First-principles data

According to r2SCAN, monoclinic PtNiGeSi (P2_1/m, monoclinic) has an average DOS within approximately ±0.2 eV of the Fermi level of 0.352 states/eV per atom.